Simulation summary

r2SCAN predicts that As1 Mg1 Ni1 [P4/nmm, No. 129] has a phonon-limited resistivity at 300 K along the most conductive direction (r2SCAN) of 32.15 μΩ cm, a resistivity ratio of the least conductive to the most conductive direction at the r2SCAN level of 1.18, a phonon-limited electrical resistivity at 77 K from the Ziman formula of 5.68 μΩ cm, a temperature coefficient of the phonon-limited resistivity at 300 K in r2SCAN of 0.358 % per K, a r2SCAN Drude scattering time τ at 300 K of 8.9 fs and an unscreened plasma frequency ωp from the r²SCAN functional of 4.03 eV.
r2SCAN+rVV10 predicts that NbNS [Pmmn] has a mean atomic volume of 17 Å^3/atom.
r2SCAN gives NiAlSi [Pnma] a calculated band gap Eg of 0.0 eV.
r2SCAN gives Cl4 K2 O1 Se1 [P4mm, No. 99] a high-frequency dielectric constant ε∞ of 2.88, a frequency of the softest optical mode at the Brillouin-zone center of 57 cm⁻¹ and a highest phonon frequency at Γ with the non-analytical term correction of 956 cm⁻¹.